Q: What does detailed balance with unit sticking on optB88-vdW//rev-vdW-DF2 give for Ru(PF3)5 on Ru(0001) (remark: the same calculation in rev-vdW-DF2 missed its lab check on binding energies)?
A: The log10 k_des (s⁻¹) at 200 °C is 10.8, the log10 k_des (s⁻¹) at 300 °C is 11.9 and the log10 k_des (s⁻¹) at 400 °C is 12.7.

Q: What does detailed balance with unit sticking on r²SCAN+rVV10//rev-vdW-DF2 give for Al(N(CH3)2)(CH3)2 adsorbed on Mo(110) (remark: the same calculation in rev-vdW-DF2 missed its lab check on binding energies; some starts fell apart, so it may be short-lived)?
A: The log10 k_des (s⁻¹) at 200 °C is -10.0, the log10 k_des (s⁻¹) at 300 °C is -5.0 and the log10 k_des (s⁻¹) at 400 °C is -1.4.